Simulation summary

We ran phonons alone in r²SCAN, at 300 K on monoclinic Sc6Se2S (space group P21/c) and found that its electron mean free path λ at 300 K (r2SCAN) is 2.5 nm.
We ran phonons alone in r²SCAN, at 300 K on trigonal ScPt2In2 (space group P-3m1) and found that its electron mean free path λ at 300 K (r2SCAN) is 20.1 nm.
We ran phonons alone in r²SCAN, at 300 K on monoclinic Sc4Se3S2 (space group C2/m) and found that its electron mean free path λ at 300 K (r2SCAN) is 4.6 nm.
We ran phonons alone in r²SCAN, at 300 K on rhombohedral Zr3TaC2N2 (space group R-3m) and found that its electron mean free path λ at 300 K (r2SCAN) is 5.2 nm.
We ran phonons alone in r²SCAN, at 300 K on NdTh (space group R-3m) and found that its electron mean free path λ at 300 K (r2SCAN) is 1.9 nm.
When CsAu2Sn2 (space group C2/m) is calculated with phonons alone in r²SCAN, at 300 K, the electron mean free path λ at 300 K (r2SCAN) is 10.4 nm.
When Zr4CuGe (space group I422) is calculated with phonons alone in r²SCAN, at 300 K, the electron mean free path λ at 300 K (r2SCAN) is 1.7 nm.
When orthorhombic Hf3CAs (space group Cmcm) is calculated with phonons alone in r²SCAN, at 300 K, the electron mean free path λ at 300 K (r2SCAN) is 6.7 nm.
We ran phonons alone in r²SCAN, at 300 K on monoclinic HfZr5N5 (space group C2/m) and found that its electron mean free path λ at 300 K (r2SCAN) is 4.2 nm.
We ran phonons alone in r²SCAN, at 300 K on orthorhombic Na2Pd4Ga3 (space group Cmce) and found that its electron mean free path λ at 300 K (r2SCAN) is 8.8 nm.
When tetragonal NdZrH4 (space group P4/mmm) is calculated with phonons alone in r²SCAN, at 300 K, the electron mean free path λ at 300 K (r2SCAN) is 11.9 nm.
When orthorhombic ZrBi (space group Cmcm) is calculated with phonons alone in r²SCAN, at 300 K, the electron mean free path λ at 300 K (r2SCAN) is 3.2 nm.
When trigonal Ca2Tl2N (space group P-3m1) is calculated with phonons alone in r²SCAN, at 300 K, the electron mean free path λ at 300 K (r2SCAN) is 4.9 nm.
When cubic LiMg3Pb2 (space group Pn-3m) is calculated with phonons alone in r²SCAN, at 300 K, the electron mean free path λ at 300 K (r2SCAN) is 6.5 nm.
We ran phonons alone in r²SCAN, at 300 K on orthorhombic YAlGe (space group Cmcm) and found that its electron mean free path λ at 300 K (r2SCAN) is 12.7 nm.
We ran phonons alone in r²SCAN, at 300 K on orthorhombic RuZn5 (space group Immm) and found that its electron mean free path λ at 300 K (r2SCAN) is 7.3 nm.
When Pd3Si (space group Pnma) is calculated with phonons alone in r²SCAN, at 300 K, the electron mean free path λ at 300 K (r2SCAN) is 14.4 nm.
When orthorhombic Sr3Mg3Hg8 (space group Immm) is calculated with phonons alone in r²SCAN, at 300 K, the electron mean free path λ at 300 K (r2SCAN) is 4.9 nm.
We ran phonons alone in r²SCAN, at 300 K on monoclinic ScHf5N5 (space group C2/m) and found that its electron mean free path λ at 300 K (r2SCAN) is 5.6 nm.
When tetragonal Ti4TaN5 (space group I4/m) is calculated with phonons alone in r²SCAN, at 300 K, the electron mean free path λ at 300 K (r2SCAN) is 3.0 nm.